Simulation summary

chlorine-passivated silicon (110) surface, reaction SiH4(g) + Cl* → H* + SiH3Cl(g) (exchange with a surface group; the two bonds swap partners) at a surface Si atom, cell cross-section 1.25 nm² parallel to the surface / r2SCAN+rVV10 (remark: not checked against measurements; includes the strain of a crowded layer) / activation barrier relative to the adsorbed state 2.31 eV / E_TS relative to separated reactants 2.15 eV / activation energy of the reverse reaction starting from the adsorbed products 2.85 eV / overall barrier height, largest energy difference between any state and a later, higher one, counting desorption 2.31 eV
Sn at the bcc Mo Σ9 (114)[1-10] symmetric tilt GB, solute coverage of one atom per 0.84 nm² / RPBE (remark: the same calculation in r2SCAN missed its lab check) / min E_seg vs. substitutional solute in bulk Mo (E_seg < 0: segregation favored) -1.23 eV
the reaction cyclo[CH(SiI)CHCHCHCH]* → cyclo[CH(Si)CHCHCHCH]* + I* on Ru/Si-terminated CsCl-type RuSi(110) / RPBE//rev-vdW-DF2 (remark: not checked against measurements) / reaction energy relative to isolated adsorbed species, without coadsorbate interactions 0.30 eV
RuOF adsorbed on Ru(0001) already carrying 5.9 N adatoms per square nanometre, 1.02 nm² of surface per periodic cell / rev-vdW-DF2 / net QTAIM charge on the adsorbate -0.36 e / ΔWF on adsorption 0.21 eV / largest harmonic frequency of the adsorbed species 706 cm^-1